{"formula": "CdIrF6", "sg": "R-3", "xc": "r2SCAN meta-GGA", "remark": "the magnetic order is undecided", "magnetic moment [μB per atom]": 0.12}
{"formula": "B3 Re1 U1", "sg": "P6_3/mmc, no. 194", "xc": "r2SCAN meta-GGA", "remark": "the magnetic order is undecided", "magnetic moment [μB per atom]": 0.00}
{"formula": "Ni3Fe2Te2O12", "sg": "C2", "xc": "r2SCAN meta-GGA", "magnetic moment [μB per atom]": 0.00}
{"formula": "Co2 S7", "sg": "P2_1/m, no. 11", "xc": "r²SCAN+rVV10", "magnetic moment [μB per atom]": 0.00}
{"formula": "Al2 Ni1 O6 Si1", "sg": "R3, no. 146", "xc": "r²SCAN+U", "magnetic moment [μB per atom]": 0.00}
{"formula": "O2 Sr1 Ti2", "sg": "R-3m, no. 166", "xc": "r2SCAN meta-GGA", "magnetic moment [μB per atom]": 0.00}
{"formula": "NiBi2", "sg": "Pbcm", "xc": "r²SCAN+rVV10", "magnetic moment [μB per atom]": 0.00}
{"formula": "Au1 Ba2 Bi1", "sg": "Fm-3m, no. 225", "xc": "r²SCAN+rVV10", "magnetic moment [μB per atom]": 0.00}
{"formula": "Ta3Co3B2P", "sg": "P-62m", "xc": "r2SCAN meta-GGA", "magnetic moment [μB per atom]": 0.21}
{"formula": "K2LiScBr6", "sg": "Fm-3m", "xc": "r²SCAN+rVV10", "magnetic moment [μB per atom]": 0.00}
{"formula": "Cl1 H2 N1", "sg": "Cmc2_1, no. 36", "xc": "r²SCAN+D4", "magnetic moment [μB per atom]": 0.00}
{"formula": "B2 Ca1 Ge1 O6", "sg": "C2/c, no. 15", "xc": "r2SCAN meta-GGA", "magnetic moment [μB per atom]": 0.00}